{"formula": "NiFe (11-20)", "sg": "P-6m2, No. 187", "case": "5.0 Å film", "xc": "DFT (PBE)", "mean distance to the nearest neighbour [Å]": 2.427, "distance between the film's outermost nuclei [Å]": 3.662, "shortest distance between two atoms [Å]": 2.419}
{"formula": "TaCu3Se3S", "sg": "R3m, No. 160", "case": "tin incorporated on the tantalum sublattice (Sn_Ta), 1 in 4", "xc": "DFT (PBEsol)", "lattice constant a [Å]": 7.801, "lattice constant c [Å]": 9.765, "mean distance from the doped site to its 4 nearest neighbours [Å]": 2.542, "change in volume per atom [%]": -0.596}
{"formula": "SnSiO4 (010)", "sg": "Cmmm, No. 65", "case": "9.8 Å film", "xc": "PBEsol+D3(BJ)", "remark": "doubtful: it includes the strain energy of another functional's geometry", "surface energy [J/m2]": 1.69}
{"formula": "monoclinic CoGe", "sg": "C2/m", "xc": "DFT (PBE)", "energy of formation [eV/atom]": -0.21}
{"formula": "Ti2SeS (11-20)", "sg": "P-6m2, No. 187", "case": "8.2 Å film", "xc": "r2SCAN meta-GGA", "work function [eV]": 3.80}
{"formula": "Ni3Cl5Br", "sg": "Cm, No. 8", "xc": "TASK", "net moment [μB/atom]": 0.67}
{"formula": "CuPt-ordered Ga2AsSb", "case": "neutral antimony self-interstitial (Sb_i), 28-atom cell, from the pure elements", "xc": "DFT (PBEsol)", "defect formation energy [eV]": 2.86}
{"formula": "B2AsSb (11-20)", "sg": "P3m1, No. 156", "case": "7.1 Å film", "xc": "HSEsol", "ionization energy [eV]": 5.43}
{"formula": "AuCuSn2", "sg": "P-3m1", "case": "(11-20) surface, 4.3 Å film", "xc": "DFT (PBE)", "work function [eV]": 4.40}
{"formula": "MgZn4SSe4", "sg": "R3m", "case": "(11-20) surface, 6.0 Å film", "xc": "PET-OMat-S+D3(BJ) (machine-learned potential)", "surface energy [J/m2]": 0.59}
{"formula": "Mg2CaLi", "sg": "P4/mmm, No. 123", "xc": "DFT (PBE)", "bulk modulus [GPa]": 25}
{"formula": "RuIr3O8", "sg": "Cmmm", "xc": "r2SCAN meta-GGA", "density of states within about 0.4 eV of the Fermi level [states/eV per atom]": 0.471}
{"formula": "Pd5ScI2", "sg": "I4/mmm, No. 139", "case": "nanosheet, 1 layer", "xc": "PBE+D3(BJ)", "mean distance to the nearest neighbour [Å]": 2.750, "height between the outermost atoms [Å]": 7.471, "lattice constant a [Å]": 4.049}
{"formula": "Ga3As2Sb", "sg": "Imm2", "case": "(010) surface, 6.3 Å film", "xc": "DFT-LDA", "ionization energy [eV]": 4.78}
{"formula": "aluminium phosphide", "sg": "I-4m2, No. 119", "case": "under -2% of biaxial strain in the (001) plane", "xc": "DFT (PBEsol)", "theoretical widest gap near the Fermi level [eV]": 1.264, "theoretical gap between filled and empty levels [eV]": 1.264, "measured": "unstrained AlP (phase not stated): band gap = 2.45 eV (approximate)"}
{"formula": "CoRu (001)", "sg": "P2/m, No. 10", "case": "6.4 Å film", "xc": "PW91", "remark": "doubtful: it includes the strain energy of another functional's geometry", "surface energy [J/m2]": 2.44}